Simulation summary

compound  system  theory  ΔE_relax (cation, neutral geometry → cation geometry) [eV]
gaseous C2F5CH=CH2  name: 3,3,4,4,4-pentafluoro-1-butene  ωB97M-V//ωB97X-D3(BJ)  -0.34